First-principles data

With r2SCAN+rVV10, we obtain for the etch step CH3Cl(g) → CH3 (on 1 Si) + Cl (on 1 Si) (CH3Cl breaking its C-Cl bond) on pristine Si–Co–Si-terminated (111) surface of CoSi₂ (lateral cell area of 1.10 nm²) (remark: a structure isn't fully relaxed; its electronic state is in doubt) a zero-point correction to the activation barrier (from the adsorbed state) of -0.06 eV and a zero-point correction to the transition-state energy (relative to the separated reactants) of -0.03 eV.
Calculations on cleavage along a (111) plane doped with Si at Cu sites in Cu (copper) (Fm3̄m) (Si areal density 4.52 nm⁻², i.e. 1 per 4 in-plane primitive cells, uncharged cell, interlayer spacing 2.06 Å at the cut) with RPBE on rescaled r2SCAN geometries (remark: the same calculation in r2SCAN missed its lab check) yield a change in the relaxed work of separation per Si atom (its segregation energy from the crystal to the new surface, negative if it embrittles) of -0.31 eV and a relative change in the relaxed work of separation (from the pure crystal's) of -9.7 %.
Calculations on the point defect In_Al in corundum (alumina) (neutral defects, 1 × 10²⁰ cm⁻³, 300 K, RTA) with r2SCAN + T-matrix and Boltzmann transport (remark: this method missed its lab check) yield a phonon frequency (below which 50% of the heat is carried) of 4.9 THz and a phonon mean free path (below which 50% of the heat is carried) of 38 nm.
Calculations on an ordered monolayer of the thiol C12H26S (R-SH → RS* + ½ H2, R = dodecyl) on bare TiN(100) (4.48 molecules per nm², 2 per cell) with r2SCAN+rVV10 on rev-vdW-DF2 geometries (remark: not checked against measurements) yield a reaction energy per molecule (from the uncoated surface and the gas, negative if favourable) of -2.32 eV and a work function of the uncoated surface of 2.78 eV.
Calculations on interstitial H in amorphous In-Ga-Zn-O with an In:Ga:Zn atomic ratio of 4:2:3 (mean for O sites with a first coordination shell of 1 In, 1 Ga and 1 Zn) with DFT (r2SCAN) (remark: a learned potential made the glass; not checked against measurements) yield an energy relative to the average O site (charge +1) of -0.10 eV.
With hybrid DFT (HSE06), we obtain for interstitial Fe in monoclinic HfO2 (P21/c) (charge +1, spin 3/2, about Ci symmetry, nucleus: Hf with 7 O at 2.08 to 2.26 Å and 1 Fe at 2.48 Å, 2.48 Å from the atom with the most spin, mean of 2 alike) a net spin on the atom (in its Voronoi cell) of -0.049 electrons, a net s spin on the atom (in its PAW sphere) of -0.001 electrons, a net p spin on the atom (in its PAW sphere) of -0.002 electrons and a net d spin on the atom (in its PAW sphere) of -0.046 electrons.
Calculations on a Ga atom (neighbours O at 1.88, 1.90, 1.97, 1.98 and 2.04 Å; nearest metal Ga at 2.89 Å; 2.86 Å from the defect) at interstitial H (charge 0; as H on metal; nearest metals Ga at 2.2 Å, Ga at 2.9 Å, In at 3.1 Å, Ga at 3.3 Å and Ga at 3.3 Å) in amorphous oxide of In and Ga in the atomic ratio 1:5 with DFT (r2SCAN) (remark: a learned potential made the glass; the structure isn't a minimum in HSE06; this form is never the stable one in HSE06) yield a net s spin on the atom (in its PAW sphere) of -0.001 electrons, a net p spin on the atom (in its PAW sphere) of -0.001 electrons and a net d spin on the atom (in its PAW sphere) of 0.000 electrons.
Calculations on an O atom (bonded to 3 Ga; 3.50 Å from the defect) at interstitial H (charge +1; as a hydroxyl; nearest metals Ga at 2.5 Å, Ga at 2.6 Å, In at 2.9 Å, In at 3.3 Å and Zn at 3.5 Å) in amorphous indium gallium zinc oxide with an atomic ratio of In:Ga:Zn = 1:3:2 with HSE06 on r2SCAN geometries (remark: such values missed their lab check; a learned potential made the glass) yield a quadrupole coupling C_Q of ¹⁷O of 5.44 MHz.
Calculations on a C atom (in C4H9Cl2HfO; bonded to 3 H and C; one of 3 alike) of the adsorbed product of the step O-HfCl3* + tBuOH → O-HfCl2(OtBu)* + HCl (earlier: HfCl4 binds at O-H and loses Cl as HCl) on α-cristobalite SiO₂(101) surface with 4.9 single silanol groups per nm² (surface coverage 0.61 nm⁻²) with PBEsol ΔSCF on r2SCAN+rVV10 geometries (remark: not checked against measurements; the product may have lower forms) yield a core-level C 1s binding-energy shift (relative to C bonded to 3 H and C in gaseous tBuOH) of -0.32 eV.
With PW6B95-D3(BJ)//ωB97X-D3(BJ), we obtain for the gas-phase formation of WHF₅ and Al(CH₃)₂F from WF₆ and AlH(CH₃)₂ via ligand exchange (remark: not checked against measurements) a reaction enthalpy at 298 K of -25.3 kJ/mol.
Calculations on Sc-doped m-Hf₀.₅Zr₀.₅O₂ (space group P21/c), 6.25 cat.% Sc, with 1.56% compensating and 1.56% uncompensated vacancies on the O sites (fully relaxed, single Hf₁₅Zr₁₅Sc₂O₆₂ SQS) with HSE06 on r2SCAN+rVV10 geometries (remark: not checked against measurements) yield a computed band gap (counting any defect levels) of 2.3 eV.
With r2SCAN+rVV10, we obtain for the etch step (*Ge)2GeF2 + HF(g) + H2O(g) → (*Ge)GeF3 + *GeH + H2O(g) (HF breaking the Ge-Ge back bond, with H2O as the proton's relay; once the site has reacted with 1 HF) on Si₀.₅Ge₀.₅(100)-(2×1) slab with every dimer atom bonded to a single H (lateral cell area of 1.22 nm²) (remark: one random arrangement of the alloy) a length of the new Ge-F bond in the product of 1.75 Å and a length of the new Ge-H bond in the product of 1.54 Å.
Calculations on dissociative ionization of gas-phase SF₃Br by electron impact to give SF₃⁺ + Br + 2e⁻ with r2SCAN-D4//ωB97X-D3(BJ) (remark: not checked against measurements) yield a thermochemical threshold energy at 0 K of 10.35 eV.
With BEEF-vdW on rescaled rev-vdW-DF2 geometries, we obtain for the Si-terminated Mo₃Si(110) slab with C substituted at one Si site 3.2 Å below the surface (C shifts off the site during geometry optimization) (remark: the same calculation in rev-vdW-DF2 missed its lab check on pure metals) a substitution energy (C taken from gaseous CH4 minus 2 H2, Si returned to solid Si) of 5.02 eV.
With PBE0-D3(BJ)//ωB97X-D3(BJ), we obtain for the CrOBr⁻ + O dissociation channel of electron attachment to an isolated CrO₂Br molecule (remark: not checked against measurements) a thermochemical threshold energy at 0 K of 2.21 eV.
With PBE0-D3(BJ)/SMD//B3LYP-D4, we obtain for Si-Si bond oxidation by H₂O₂ in water (silicon cluster model Si(OH)₃-SiH₃) (1 M etchant, +4 explicit H2O, multi-step oxidation) (remark: this method missed its lab check) a Gibbs energy barrier at 25 °C (largest rise from the reactants or any minimum reached first) of 80.1 kJ/mol and a log10 of the Eyring rate per bond in s⁻¹ (25 °C, 1 mol/L of etchant) of -1.2.
With hybrid DFT (HSE06), we obtain for BaPtCd2 (Cmcm) (r2SCAN structure, axes a < c < b) a ballistic conductance per area (across the (111) plane) of 0.434 ×10¹⁵ S/m².
With rev-vdW-DF2, we obtain for an ordered monolayer of the thiol C4H10S (R-SH → RS* + ½ H2, R = butyl) on bare Mo(110) (remark: not checked against measurements; a small difference, which magnifies errors) a reaction energy per added molecule (on going from 3.58 to 4.09 per nm², negative if favourable) of -2.4 eV and a reaction energy per added molecule (on going from 4.09 to 4.77 per nm², negative if favourable) of -2.2 eV.
With r2SCAN+rVV10//rev-vdW-DF2, we obtain for the reaction Ir(acac)(CO)2* → Ir(CH3C(O)CC(CH3)O)(CO)2* + H* on Ir(111) precovered with 5.6 CO per nm² (1.61 nm² cell, acac: acetylacetonate) (remark: the same calculation in rev-vdW-DF2 missed its lab check on clean surfaces' barriers) an activation barrier from the adsorbed reactant of 1.04 eV, a reverse activation barrier from the separately adsorbed products of 1.54 eV and an energy of the transition state relative to the gas-phase reactant of -1.63 eV.
With RPBE//rev-vdW-DF2, we obtain for the reaction of adsorbed AlCl with adsorbed H to form adsorbed Al and adsorbed HCl on Ni(111) (remark: this method puts whole depositions too far uphill) a reaction energy (each species adsorbed separately) of 2.42 eV.
Calculations on the point defect Rh_Zr in baddeleyite (zirconia) (growth conditions chosen to minimise the dopant's formation energy, chemical potentials of -0.32 eV (Rh) and -8.68 eV (Zr) referenced to the elements) with r2SCAN with HSE06 band edges (remark: not checked against measurements) yield a formation energy with Fermi level at valence band top (charge -3) of 11.75 eV and a formation energy with Fermi level in mid gap of 1.14 eV.
With r2SCAN+rVV10 with HSE06 band edges, we obtain for the point defect Ti_Al in In₃AlAs₄ (P4̄3m) (ordered phase of the alloy) (remark: such peaks were too low in GaN; this method missed its lab check on levels) an emission peak if radiative (hole capture at charge 0) of 0.68 eV.
Calculations on an O atom (bonded to 1 In and 2 Ga; 3.54 Å from the defect) at an O vacancy (charge +2; the missing O was bonded to 1 Ga and 2 Zn; nearest metals Zn at 2.3 Å, Ga at 2.3 Å, Ga at 3.0 Å, Zn at 3.2 Å and Ga at 3.8 Å) in low-density a-InGaZnO₄ (ρ = 5.53 g/cm³) with DFT (r2SCAN) (remark: not checked against measurements; a learned potential made the glass; includes a lasting rearrangement of the glass; without the cell's charged background, about 0.2 eV higher per unit of positive charge; with the core hole its sign may differ) yield an initial-state O 1s binding-energy shift (relative to its element's mean in the defect-free film) of 0.45 eV and an initial-state O 1s binding-energy shift (relative to the same atom without the defect) of 0.14 eV.
With PBE0-D3(BJ) on r2SCAN+rVV10 geometries, we obtain for one H2O molecule in TiO₂ glass (min.-energy site, 1 cell, d(center–nearest atom) = 1.9 Å in pristine glass, min. contact d(H···O) = 1.45 Å) (remark: not checked against measurements; a learned potential made the glass; for the intact gas, which may also react with the glass) a solution energy (from the free gas, negative if bound) of -0.61 eV.